First-principles data

molybdenum mononitride (No. 62), vacancy-mediated Na diffusion, on the Mo site, paired with a V_Mo, axes b < c < a / DFT (r2SCAN) (remark: a structure wasn't relaxed in its final electronic state) / Bader charge of Na (at the transition state): 0.81 e / magnetic moment of Na (at the transition state): 0.01 μB / relaxation volume (at the transition state): 0.6 Å³ / shortest Na-N distance (at the transition state): 2.19 Å / shortest Na-Mo distance (at the transition state): 2.75 Å
tetragonal strontium titanate, Na<sub>Sr</sub>–H<sub>i</sub> center, charge 0, atom: Na with 1 H at 2.21 Å, 10 O at 2.41 to 3.05 Å and 2 Ti at 3.05 to 3.07 Å, part of the defect / DFT (r2SCAN) / Bader charge of Na (ground state): 0.88 e
sodium interstitial in amorphous WSi<sub>2</sub>, relaxed from the largest voids, site-averaged / DFT (r2SCAN) (remark: a learned potential made the glass) / Bader charge of Na (at the easiest hop's saddle): 0.77 e / Bader volume of Na (at the easiest hop's saddle): 7.2 Å³ / magnetic moment of Na (at the easiest hop's saddle): 0 μB / distance from Na to its nearest atom (at the easiest hop's saddle): 2.53 Å
Al<sub>3</sub>Ni<sub>2</sub> (No. 164), vacancy-mediated Na diffusion, substitutional on the Al site, paired with V_Al / DFT (r2SCAN) / Bader charge of Na (in the lowest state): 0.80 e / magnetic moment of Na (in the lowest state): 0 μB / relaxation volume (in the lowest state): -0.5 Å³ / shortest Na-Ni distance (in the lowest state): 2.64 Å / shortest Na-Al distance (in the lowest state): 3.06 Å
HfC (Fm-3m), Na migration by the vacancy mechanism, on Hf's site, paired with a vacancy of Hf / DFT (r2SCAN) / Bader charge of Na (at the transition state): 0.80 e / magnetic moment of Na (at the transition state): 0 μB / relaxation volume (at the transition state): 8.7 Å³ / shortest Na-C distance (at the transition state): 2.40 Å
niobium disilicide (No. 180), Na<sub>Si</sub> defect / DFT (r2SCAN) / Bader charge of Na: 0.72 e / magnetic moment of Na: 0 μB / relaxation volume: 8.2 Å³ / shortest Na-Si distance: 2.65 Å / shortest Na-Nb distance: 2.73 Å